{"compound": "otherwise Cl-covered Si(001)-2×1", "system": "reaction SiCl4(g) → SiCl3* + Cl* (dissociative adsorption) at the two atoms of one dimer (bare Si and bare Si), 2.36 nm² cell", "method": "transition-state theory on rev-vdW-DF2//r2SCAN+rVV10", "remark": "r2SCAN+rVV10 missed its lab check on barriers", "log10(k/s⁻¹) from the adsorbed state at 800 °C": 9.6, "log10(k/s⁻¹) from the adsorbed state at 1000 °C": 9.9}
{"compound": "otherwise H-terminated Si(110)", "system": "reaction F* + H* → HF(g) (recombinative desorption) at two bonded surface atoms (Ge-F and Ge-H), 1.25 nm² surface cell", "method": "transition-state theory on HSE06-D3(BJ)//r2SCAN+rVV10", "remark": "r2SCAN+rVV10 missed its lab check on barriers", "log10[k(400 °C)/s⁻¹]": -2.7, "log10[k(600 °C)/s⁻¹]": 0.9, "log10[k(800 °C)/s⁻¹]": 3.3, "log10[k(1000 °C)/s⁻¹]": 4.8}
{"compound": "α-cristobalite SiO2(101) with 4.9 single silanols per nm²", "system": "reaction O-H* + SiMe3(NMe2) → O-SiMe2(NMe2)* + CH4 (first ligand exchange), 1.63 nm² cell", "method": "transition-state theory on rev-vdW-DF2//r2SCAN+rVV10", "remark": "r2SCAN+rVV10 missed its lab check on barriers; a higher saddle may lie on the way", "log10(k/s⁻¹) from the adsorbed state at 100 °C": -13.7, "log10(k/s⁻¹) from the adsorbed state at 200 °C": -8.2, "log10(k/s⁻¹) from the adsorbed state at 300 °C": -4.6, "log10(k/s⁻¹) from the adsorbed state at 400 °C": -2.0}